Computed values

Calculations on tetragonal triiron boride (I-4) (double counting: fixed, bands: r2scan, kelvin: 600) with r²SCAN+DMFT at 600 K with a fixed double counting, paramagnetic, with an assumed rate for phonons yield a resistivity at 600 K by DMFT of 85 μΩ cm.
With r²SCAN+DMFT at 600 K with a fixed double counting, paramagnetic, with an assumed rate for phonons, we obtain for Γ phase (Fe4Zn9) a resistivity at 600 K by DMFT of 169 μΩ cm.
Calculations on ZrTi2Fe9 (R-3m) with r²SCAN+DMFT at 600 K with a fixed double counting, paramagnetic, with an assumed rate for phonons yield a resistivity at 600 K by DMFT of 90 μΩ cm.
Calculations on Fe3Co4Ge (P4/mmm) with r²SCAN+DMFT at 600 K with a fixed double counting, paramagnetic, with an assumed rate for phonons yield a resistivity at 600 K by DMFT of 138 μΩ cm and a paramagnet's Seebeck coefficient at 600 K by DMFT of -15 μV/K.
With r²SCAN+DMFT at 600 K with a fixed double counting, paramagnetic, with an assumed rate for phonons, we obtain for Fe15GaGe4 (R-3m) (double counting: fixed, bands: r2scan, kelvin: 600) a resistivity at 600 K by DMFT of 179 μΩ cm and a paramagnet's Seebeck coefficient at 600 K by DMFT of -14 μV/K.
Calculations on cubic SrVO3 with r²SCAN+DMFT at 600 K, paramagnetic, with an assumed rate for phonons (remark: with mostly assumed scattering) yield a resistivity at 600 K by DMFT of 66 μΩ cm.
With PBEsol+DMFT at 600 K, paramagnetic, with an assumed rate for phonons, we obtain for Ca2HoBiMn4O12 (Pm) a resistivity at 600 K by DMFT of 550 μΩ cm and a Seebeck coefficient at 600 K by DMFT of -16 μV/K.
Calculations on HfFeAl (Amm2) with r²SCAN+DMFT at 600 K with a fixed double counting, paramagnetic, with an assumed rate for phonons yield a resistivity at 600 K by DMFT of 121 μΩ cm.
With r²SCAN+DMFT at 600 K with a fixed double counting, paramagnetic, with an assumed rate for phonons, we obtain for Sc3Co2In4 (P-6) (remark: with mostly assumed scattering) a resistivity at 600 K by DMFT of 107 μΩ cm and a Seebeck coefficient at 600 K by DMFT of -22.3 μV/K.
With r²SCAN+DMFT at 600 K with a fixed double counting, paramagnetic, with an assumed rate for phonons, we obtain for Dy3MgMn4Si4 (P4mm) a resistivity at 600 K by DMFT of 232 μΩ cm and a Seebeck coefficient at 600 K by DMFT of 1.4 μV/K.
With r²SCAN+DMFT at 600 K with a fixed double counting, paramagnetic, with an assumed rate for phonons, we obtain for Mn2CoGe (Imm2) a resistivity at 600 K by DMFT of 166 μΩ cm and a paramagnet's Seebeck coefficient at 600 K by DMFT of 0.0 μV/K.
With r²SCAN+DMFT at 600 K with a fixed double counting, paramagnetic, with an assumed rate for phonons, we obtain for W3MnB4 (Pmm2) a resistivity at 600 K by DMFT of 66 μΩ cm and a Seebeck coefficient at 600 K by DMFT of 1.9 μV/K.
With r²SCAN+DMFT at 600 K with a fixed double counting, paramagnetic, with an assumed rate for phonons, we obtain for MnFeB (C2/m) a resistivity at 600 K by DMFT of 73 μΩ cm and a paramagnet's Seebeck coefficient at 600 K by DMFT of 1 μV/K.
Calculations on Fe5Co3 (Im-3m) with r²SCAN+DMFT at 600 K with a fixed double counting, paramagnetic, with an assumed rate for phonons yield a resistivity at 600 K by DMFT of 75 μΩ cm and a paramagnet's Seebeck coefficient at 600 K by DMFT of -1 μV/K.
Calculations on MnCoGe (P63mc) with r²SCAN+DMFT at 600 K with a fixed double counting, paramagnetic, with an assumed rate for phonons yield a resistivity at 600 K by DMFT of 151 μΩ cm and a Seebeck coefficient at 600 K by DMFT of 19.2 μV/K.